Task: estimate the ωB97X-D3(BJ) result for a gas-phase TiI4 + SiH2 → Ti(SiH2I)I3 insertion intermediate (singlet, with both the old and the new bonds).
Answer: Ti-I distance (bond that the reaction breaks) 2.78 Å, Ti-I Mayer bond order (bond that the reaction breaks) 0.62, Ti-Si distance (bond that the reaction forms) 2.66 Å, Ti-Si Mayer bond order (bond that the reaction forms) 0.57, Si-I distance (bond that the reaction forms) 2.55 Å and Si-I Mayer bond order (bond that the reaction forms) 0.85